- slab model of the monoclinic HfO$_{2}$ (111) surface (P21/c, free-standing, 2 cation layers), bare: LDA on r2SCAN+rVV10 geometries (remark: not checked against measurements) specific surface energy (mean of both faces) 1.61 J/m2, energy difference E − E$_{m}$ (m: bulk monoclinic P21/c phase) 1224.9 meV per cation, magnitude of the vacuum-level step across the film 0.00 eV
- isolated Ru adatom on Mo(110) with 25% Pd in the top layer: r2SCAN+rVV10 (remark: this method missed its lab check on metal adatoms; the added element's arrangement is assumed) energy of adsorption from the free atom (negative for stable adsorption) -6.080 eV
- amorphous InGaZnO$_{4}$ with a low mass density of 4.75 g cm⁻³, In atom (bonded to 5 O; to 4 O without the defect; 3.30 Å from the defect) at an O vacancy (charge +2; the missing O was bonded to 1 In, 1 Ga and 1 Zn; nearest metals Zn at 2.3 Å, In at 3.3 Å, Ga at 3.3 Å and In at 3.6 Å): DFT (r2SCAN) (remark: such values missed their lab check, which had only other elements; a learned potential made the glass) indium-115 quadrupolar coupling C_Q -298 MHz, electric field gradient asymmetry parameter 0.62
- C2H4 adsorbed on Ir(111), with a quarter layer of O in fcc hollows (2×2), coverage 0.98 per nm², intact: vdW-DF2 minimum C-Ir distance between adsorbate C and surface Ir 2.29 Å
- organosilicate glass (SiCOH) with one methyl group to each Si (modelled as Si22C22O33H66), one H2O molecule, at one cell's lowest site, centred 2.29 Å from the nearest atom of the undisturbed glass, closest contact H to O 2.09 Å: r2SCAN on r2SCAN+rVV10 geometries (remark: not checked against measurements; the glass is a bond-switching model) incorporation energy relative to the isolated gas species (negative if bound) -0.31 eV
- amorphous-phase Al$_{2}$O$_{3}$, reaction Al-O + HCl → Al-Cl + H-O of one molecule with one Al-O bond, at one 1.83 Å bond picked as typical, with the attacked Al bonded to 5 O, and the leaving O to 3 Al at angles of 98° and 107° to the bond: r2SCAN on r2SCAN+rVV10 geometries (remark: the same calculation in r2SCAN+rVV10 missed its lab check on reaction energies; a learned potential made the glass; other bonds change too; the search is unsure in glasses with a metal; the molecule falls apart with no barrier; the attacked bond doesn't fully break) reaction energy relative to the gas-phase molecule and the pristine glass (negative = exothermic) 3.95 eV
- methylated amorphous SiO2 (a model of SiOCH), with 2.8 Si-CH3 and 1.4 OH per nm², reaction O-H* + RuCpEt(CO)2 → O-RuEt(CO)2* + CpH (RuCpEt(CO)2 = dicarbonyl(cyclopentadienyl)(ethyl)ruthenium) at a full inhibitor layer of (dimethylamino)trimethylsilane (bound by SiMe3(NMe2) + H* → SiC3H9* + C2H7N; 0.7 per nm²), 1.45 nm² cell: HSE06-D3(BJ)//r2SCAN+rVV10 (remark: not checked against measurements; one patch of a glass that a learned potential made; the slab may have a lower form) E$_{TS}$ − E(separated reactants) 1.08 eV, activation energy from the adsorbed state 1.79 eV, transition-state destabilization by the inhibitor (positive if raised), inhibited minus uninhibited surface at their respective best sites 0.56 eV, final-state energy with products adsorbed, relative to reactants at infinite separation 0.63 eV, reaction energy from the separated reactants to the separated products 1.58 eV
- amorphous Ga-Zn-O with Ga:Zn = 2:1, O atom (bonded to 2 Ga and 1 Zn at 1.83 to 1.93 Å), defect-free, quenched sample 2: DFT (r2SCAN) (remark: such values missed their lab check; a learned potential made the glass) C_Q(¹⁷O) 4.60 MHz, electric field gradient asymmetry parameter 0.14
- gaseous PCl3, name: phosphorus trichloride: ωB97X-D3(BJ) zero-point vibrational energy (ZPVE) 0.139 eV
- gas-phase dissociative ionization e⁻ + GeCl3(NEt2) → GeCl2(NEt2)⁺ + Cl + 2 e⁻: ωB97M-V//ωB97X-D3(BJ) (remark: not checked against measurements) thermochemical threshold at 0 K 11.00 eV
- reaction [Ga(H$_{2}$O)$_{6}$]³⁺ + CN⁻ ⇌ [Ga(CN)(H$_{2}$O)$_{5}$]²⁺ + H$_{2}$O in aqueous solution, ligand, in any protonation state: cyanide: LC-ωPBE-D3(BJ)/SMD//B3LYP-D4 with no outer waters (remark: the same calculation in ωB97M-V/SMD missed its lab check; the method's mean absolute error on like measurements is 8.8 log units) log K for binding at 25 °C 15.1
- the reaction 2 MoOCl4(g) + 7/6 Si3H8(g) → MoSi2(s) + MoO2Cl2(g) + 3/2 SiCl4(g) + 14/3 H2(g): RPBE//rev-vdW-DF2 (remark: this method missed its lab check, putting depositions too far uphill) ΔE$_{elec}$ of reaction -5.14 eV, ΔG at 200 °C with each gas at 1 bar -7.11 eV, ΔG at 300 °C with each gas at 1 bar -7.47 eV, ΔG at 400 °C with each gas at 1 bar -7.84 eV
- the gas-phase dissociative electron attachment e⁻ + HfCl3(NHMe) → HfCl3 + NHMe⁻: CCSD(T)//ωB97X-D3(BJ) (remark: not checked against measurements) thermochemical threshold at 0 K 4.00 eV
- surface reaction CCHCHCO_ads → CCHCHC_ads + O_ads on single-crystal Rh(111): rev-vdW-DF2 (remark: this method missed its lab check) forward barrier E$_{a}$,fwd, referenced to the adsorbed reactant 1.73 eV
- gaseous SiMe3(OiPr), name: isopropoxytrimethylsilane: ωB97X-D3(BJ) maximum bond angle θ(C-Si-O) 110 °
- Ag_3 on bare Si(100)-p(2×2) featuring buckled surface dimers, no passivation, lowest form found, unreacted with the surface: r2SCAN+rVV10 (remark: this method missed its lab check; may include a change of the surface itself) binding energy per atom relative to isolated adatoms (positive = bound) 0.11 eV, adatom detachment energy (one atom, final state an isolated adatom) 0.15 eV, energy per atom relative to the bulk metal 0.27 eV, mean adsorption energy per atom relative to free atoms (positive = exothermic) 2.90 eV